1. Zr₃Au₂Al (space group #141), neutral antisite Zr on the Al sublattice (Zr_Al), simulation box of 48 atoms: HSE06 calculated energy gap between occupied and unoccupied states 0.000 eV
2. Li2O (space group Fm-3m), Ni substituting for Li, 1 in 32: HSE06 calculated energy gap between occupied and unoccupied states 2.248 eV, M_tot per cell 1 Bohr magnetons, maximum local spin moment 0.955 Bohr magnetons
3. Fe4TiSi3 (space group P4/mmm), N substituting for Si (site 3 of 3), 1 in 12: r²SCAN calculated energy gap between occupied and unoccupied states 0.000 eV
4. MgO (space group #72), N substituting for O (N_O) (site 1 of 3), 1 in every 24 substituted: DD-RSH-CAM calculated energy gap between occupied and unoccupied states 5.330 eV, M_tot per cell 1 Bohr magnetons, maximum local spin moment 0.571 Bohr magnetons
5. In₃Ga₂AlN₆ (space group #3), C substituting for N (C_N) (next to 2 Ga and 2 In), 1 in every 12 substituted: HSE06 calculated energy gap between occupied and unoccupied states 0.000 eV
6. HfSe (space group #109): AM05 calculated energy gap between occupied and unoccupied states 0.000 eV
7. AgInSe₂ (space group #166), Mg substituting for In (Mg_In), 1 in every 7 substituted: SCAN+rVV10 calculated energy gap between occupied and unoccupied states 0.000 eV
8. Cs₃PoSe (space group #174), Sb substituting for Po (Sb_Po) (site 2 of 2), 1 in every 6 substituted: HSE06 calculated energy gap between occupied and unoccupied states 0.984 eV, M_tot per cell 1 Bohr magnetons, maximum local spin moment 0.722 Bohr magnetons
9. FeNiSb₆ (space group #12), neutral Sb vacancy (V_Sb) (site 3 of 4), simulation box of 32 atoms: HSE06 calculated energy gap between occupied and unoccupied states 0.000 eV
10. Rb2VAs2 (space group Ibam), Bi substituting for V, 1 in 6: HSE06 calculated energy gap between occupied and unoccupied states 0.508 eV, M_tot per cell 4 Bohr magnetons, maximum local spin moment 1.634 Bohr magnetons
11. ordered GaP₀.₆₂₅Sb₀.₃₇₅ (space group #146), neutral Ga vacancy (V_Ga) (next to 2 P and 2 Sb), simulation box of 32 atoms: HSE06 calculated energy gap between occupied and unoccupied states 0.000 eV
12. ordered MoS₀.₂₅Se₀.₇₅Te (space group #1), neutral antisite S on the Mo sublattice (S_Mo) (next to 2 S, 2 Se and 2 Te), simulation box of 24 atoms: HSE06 calculated energy gap between occupied and unoccupied states 0.000 eV
13. ordered In₀.₅Ga₀.₂₅Al₀.₂₅As (space group #115), Sb substituting for As (Sb_As) (next to 2 Ga and 2 In), 1 in every 16 substituted: PBEsol calculated energy gap between occupied and unoccupied states 0.110 eV
14. Ag₂CdSnSSe₃ (space group #8): PBEsol calculated energy gap between occupied and unoccupied states 0.045 eV
15. zinc-blende InP, Sb substituting for In (Sb_In), 1 in every 16 substituted: HSE06 calculated energy gap between occupied and unoccupied states 0.650 eV
16. Mn2Cr3GaS8 (space group R-3m), neutral Cr-on-Mn antisite, 28-atom cell: BLYP calculated energy gap between occupied and unoccupied states 0.000 eV
17. rhombohedral BaBiO₃, Pd substituting for Bi (Pd_Bi) (site 2 of 2), 1 in every 8 substituted: r²SCAN calculated energy gap between occupied and unoccupied states 0.000 eV
18. sillimanite (Al₂SiO₅), Fe substituting for Si (Fe_Si), 1 in every 4 substituted: LDA calculated energy gap between occupied and unoccupied states 0.056 eV
19. GeSb₂Te₄ (space group #160): SOGGA11 calculated energy gap between occupied and unoccupied states 0.179 eV
20. In₂GaAs₃ (space group #119), Cd substituting for In (Cd_In), Cd doping level: 25%: r²SCAN calculated energy gap between occupied and unoccupied states 0.000 eV, calculated largest gap near EF 0.219 eV
21. ordered Mg₀.₇₅Cd₀.₂₅S (space group #215), Tl substituting for Cd (Tl_Cd), 1 in every 8 substituted: M06-2X calculated energy gap between occupied and unoccupied states 3.136 eV, M_tot per cell 1 Bohr magnetons, maximum local spin moment 0.273 Bohr magnetons
22. Ga₅Al₂P₃Sb₄ (space group #8), Zn substituting for Ga (Zn_Ga) (site 3 of 5), 1 in every 15 substituted: PBEsol calculated energy gap between occupied and unoccupied states 0.000 eV
23. ordered SnS₀.₂Te₀.₈ (space group #12): HSE06 calculated energy gap between occupied and unoccupied states 0.080 eV
24. CaY₂Se₄ (space group #74), Bi substituting for Se (Bi_Se) (4-fold site), 1 in every 32 substituted: PBEsol calculated energy gap between occupied and unoccupied states 0.202 eV
25. stannite Cu₂CdSnS₄ (space group #121), vanadium substituting for Cd, 1 in every 4 substituted: SCAN+rVV10 calculated energy gap between occupied and unoccupied states 0.000 eV
26. Cu₂CrGaO₄ (space group #12), Ni substituting for Cu (Ni_Cu), 1 in every 8 substituted: DD-r²SCANH calculated energy gap between occupied and unoccupied states 1.782 eV, M_tot per cell 1 Bohr magnetons, maximum local spin moment 2.601 Bohr magnetons
27. ordered Si₀.₅Ge₀.₃₇₅Sn₀.₁₂₅ (space group #35), B substituting for Si (B_Si) (next to 1 Ge, 2 Si and 1 Sn), 1 in every 16 substituted: LDA calculated energy gap between occupied and unoccupied states 0.000 eV
28. BiSbOS₂ (space group #129), P substituting for S (P_S) (1-fold site), P doping level: 12.5%: HSE06+D3(BJ) calculated energy gap between occupied and unoccupied states 0.000 eV
29. Y₄Ge₇ (space group #4), neutral Ge vacancy (V_Ge) (site 4 of 4), simulation box of 44 atoms: optB88-vdW calculated energy gap between occupied and unoccupied states 0.000 eV
30. Sr₂SbBr (space group #166), neutral Br vacancy (V_Br), simulation box of 28 atoms: HSE06 calculated energy gap between occupied and unoccupied states 0.618 eV, maximum local spin moment 0.012 Bohr magnetons
31. ordered Ga₀.₅Al₁.₅NP (space group #8): rSCAN calculated energy gap between occupied and unoccupied states 0.000 eV
32. AuInCr₄S₈ (space group #216), neutral antisite Au on the Cr sublattice (Au_Cr), simulation box of 28 atoms: HSE06 (remark: doubtful: the moment doesn't fit the electron count, so bands are partly filled on this k-mesh) calculated energy gap between occupied and unoccupied states 0.000 eV, M_tot per cell 19.5 Bohr magnetons, maximum local spin moment 3.083 Bohr magnetons